Compound; Symmetry; Case; Method; Remark; Result
BaCa₄Te₂Se₃; Cm; -; r2SCAN+SOC; doubtful: it includes the strain energy of another functional's geometry; energy of mixing from BaCa4Te5 and BaCa4Se5 in the C2/m structure 22.88 meV/atom
ZrFe₄Si₂; P4₂/mnm; -; HSE06; -; "density of states within about 0.4 eV of the Fermi level 0.397 states/eV per atom; spin polarisation near the Fermi level -13.42 %; largest spin moment on one atom 2.778 μB"
KH₂CoPO₅; Pmn2₁; neutral P on the Co site (P_{Co}), 40-atom simulation cell; r2SCANh; -; "computed gap between filled and empty levels 0.688 eV; net spin moment of the cell 8 μB; largest spin moment on one atom 2.593 μB"
La₂Ni₄AlP₃; P-4m2; neutral Al on the P site (Al_{P}) (4-fold site), 30-atom supercell, elemental reference states; PET-OMAD-S (machine-learned potential); -; defect formation energy 0.9 eV
ZrPd₅In₄(101); P4/mmm; thickness t = 13.0 Å; r2SCAN; -; work function 4.4 eV
Ba₅Cr₅O₁₄; P-3m1; substitutional As impurity at the O site (As_{O}) (2-fold site), 1-in-14 replacement; r2SCAN; "not the ground state; doubtful"; computed widest gap near the Fermi level 0.764 eV
Nb₂WMoSe₈; P-6m2; neutral W on the Nb site (W_{Nb}), 36-atom supercell, elemental reference states; PET-MAD-S 1.6 (machine-learned potential); doubtful: it includes the strain energy of another functional's geometry; defect formation energy 1.0 eV
BaPt2GeBi; P21/m; -; r2SCAN; -; density of states within about 0.2 eV of the Fermi level 0.352 states/eV per atom
InAl₃PAs₃(11-20); R3m; thickness t = 4.1 Å; LDA; doubtful: it includes the strain energy of another functional's geometry; surface energy 0.7 J/m2
La6Ir2PtNi; R3; Pd substituting for Pt, 1 in 4; HSE06; -; density of states within about 0.4 eV of the Fermi level 0.609 states/eV per atom
RuSb(010); Pnma; thickness t = 9.5 Å; rev-vdW-DF2; doubtful: it includes the strain energy of another functional's geometry; surface energy 1.7 J/m2
Sb10Se3; R-3m; neutral Sb vacancy (site 3 of 5), 52-atom cell; MS1; -; density of states within about 0.4 eV of the Fermi level 0.239 states/eV per atom
TlSn₂Br₅; Fmmm; substitutional In impurity at the Sn site (In_{Sn}), 1-in-8 replacement; r2SCAN; -; "lattice constant a 11.95 Å; lattice constant b 11.95 Å; lattice constant c 14.56 Å; mean distance from the doped site to its 8 nearest neighbours 3.156 Å; change in volume per atom 0.335 %"
PtAg3; C2/m; (010) surface, 5.7 Å film; LDA; -; work function 4.7 eV
Mg₆La₂Si₃; P31m; neutral Mg vacancy (V_{Mg}) (7-fold site), 66-atom supercell, elemental reference states; r2SCAN; -; defect formation energy 1.5 eV
Pd₃Ni₇(100); C2/m; thickness t = 12.7 Å; r2SCAN; -; work function 4.4 eV
CaPdBi; F-43m; (110) surface, 11.8 Å film; r2SCAN; -; "mean distance to the nearest neighbour 2.832 Å; distance between the film's outermost nuclei 9.560 Å; shortest distance between two atoms 2.771 Å"
LaYAgAl; P4mm; substitutional Pb impurity at the Al site (Pb_{Al}), 1-in-8 replacement; r2SCAN; -; substitution energy -0.4 eV
Cs₄Au₂Cu₂TeSe₂S; P1; -; HSE06; -; energy of formation -0.9 eV/atom
HfZrAs₂S₂(100); Imm2; thickness t = 3.6 Å; HISS; doubtful: the gap is so narrow that the bands may be crossed or inverted; computed band gap 0.1 eV
In2Ga3AsSb4; R3m; -; SOGGA; doubtful: it includes the strain energy of another functional's geometry; energy of formation -0.1 eV/atom
Nb₃Si₂; P4/mbm; substitutional Ir impurity at the Nb site (Ir_{Nb}) (6-fold site), 16.7% Ir doping; r2SCAN; doubtful: the average over energy may be far from the value at the Fermi level itself, and can even change the other way; density of states within about 0.4 eV of the Fermi level 0.583 states/eV per atom
MgCo; Fd-3m; neutral Mg vacancy, 24-atom cell; TM; doubtful; net spin moment of the cell 17.85 μB
W3CrCN3; P3m1; neutral N interstitial, 32-atom cell; PBEsol; -; density of states within about 0.4 eV of the Fermi level 0.447 states/eV per atom